Simulation summary

Compound  Theory  R(Mo-P_LG) in the reactant, LG = leaving group [Å]  Σ(Wiberg-Mayer bond orders) to the leaving ligand  Relaxed force constant of the breaking bond [N/m]  net charge on the dissociating ligand in the undissociated reactant from Bader analysis [e]  Vertical electronic dissociation energy (unrelaxed fragments) [kJ/mol]
gas-phase reaction Mo(CO)5(PF3) → Mo(CO)5 + PF3  PBE0-D3(BJ)  2.369  0.64  164  -0.09  179